CuMg$_{2}$InS$_{4}$ [Pmn2$_{1}$, No. 31] | r2SCAN+rVV10 | calculated band gap 1.54 eV
MgTeO$_{4}$ [P2/c, No. 13] | HSE06 with independent particles | Abbe number on HSE06's bands 36.4 | electronic permittivity by independent particles on HSE06's bands 3.43 | absorption coefficient at 193 nm on HSE06's bands 20.42 per μm
Sc$_{3}$SbTe$_{3}$ [Pm$\bar{3}$m, No. 221] | HSE06 | calculated band gap 0.00 eV
A15 Ta$_{3}$Sn, (310) slab | r²SCAN | work function 4.12 eV